Calculated properties

r2SCAN molecular dynamics predicts that the recoil ejection of Cl from the surface of initially bare amorphous HfO2, then modified (O replaced by 2 Cl: 0.8 per nm²) (kick along the outward normal to the Cl atom, which has 2 Cl-Hf bonds to the surface and lies 0.44 Å below the highest atom, 1.19 nm² cell at 0 K, one trajectory after a recoil of 7.342 eV) (remark: the fragment may still share charge with the slab where its flight was stopped; a learned potential made the glass) has a ΔE$_{pot}$(t = 74.79 fs) of 4.77 eV and a ΔE$_{pot}$(t = 89.89 fs) of 5.02 eV.